Task: estimate the r²SCAN+rVV10 result for Ni3GeH (space group Pm-3m) (remark: the magnetic order is undecided).
Answer: net spin moment 0.03 Bohr magnetons per atom

Q: What does DFT-r2SCAN give for TbB2C2 (space group P4/mbm) (remark: 4f moments left out)?
A: The net spin moment is 0.00 Bohr magnetons per atom.

Q: What does r²SCAN+rVV10 give for bismuth diselenide (space group C2/m)?
A: The net spin moment is 0.00 Bohr magnetons per atom.

Q: What does DFT-r2SCAN give for Cd2AsI (space group I-42d)?
A: The net spin moment is 0.00 Bohr magnetons per atom.

Q: What does r²SCAN+rVV10 give for o'-P2O5 (space group Pnma)?
A: The net spin moment is 0.00 Bohr magnetons per atom.

Task: estimate the DFT-r2SCAN result for V2NiGa (space group F-43m) (remark: the magnetic order is undecided).
Answer: net spin moment 0.00 Bohr magnetons per atom

Q: What does r²SCAN+rVV10 give for CePtGa (space group Pnma) (remark: the magnetic order is undecided)?
A: The net spin moment is 0.35 Bohr magnetons per atom.

Q: What does DFT-r2SCAN give for Mg3Ru2O9 (space group P-1)?
A: The net spin moment is 0.00 Bohr magnetons per atom.